LAK on r2SCAN geometries predicts that β-Ga₂O₃:In (C2/m, [In] = 6.3×10²⁰ cm⁻³, on 1.67% of Ga sites) (r2SCAN cell dimensions of the dopant-free crystal, periodic neutral dopants on 6-coordinate sites with O ligands, spin-orbit effects excluded) (remark: not checked against measurements) has an impurity scattering potential for electrons (rms matrix element times cell volume) at q = 0.56 Å⁻¹ and 0.92 eV from the conduction band edge of 23 eV Å³.

optB88-vdW on rev-vdW-DF2 geometries gives an ordered monolayer of the amine C8H19N (R-NH2 → RNH2*, R = octyl) on bare Co(0001) substrate (remark: this kind of calculation missed its lab check) a SAM packing density with the lowest energy per adsorbate (3.81 vs 4.76 vs 5.44) of 3.81 molecules/nm².

HISS predicts that Feᵢ in β-silicon nitride (net magnetization 3 μB (q = +1), 2 μB (q = 0)) (remark: such barriers missed their lab check, and real ones can be far lower) has an electron capture barrier E_b (classical, CCD, initial charge state q = +1) of 0.16 eV and a nonradiative electron capture barrier in the Marcus approximation, charge state +1 before capture of 0.13 eV.

DFT (LDA) gives polar orthorhombic (Pca21) ZrO2 with La on 6.25% of the cation sites and Ta on 6.25% of the cation sites (stress-free, one quasi-random Zr28La2Ta2O64 cell, single domain, axis 1 the long one and 3 along the polarization as counted from fluorite) (remark: not checked against measurements) an e33 of -2.00 C/m2, an e31 of -1.35 C/m2, an e32 of -1.63 C/m2, an e15 of -0.17 C/m2 and an e24 of 0.83 C/m2.